DFT results

formula, symmetry, method, decomposition energy ΔEd (compound minus competing phases) [meV per atom]
Co2(PO4)F, I4_1/amd, r2SCAN+rVV10, 8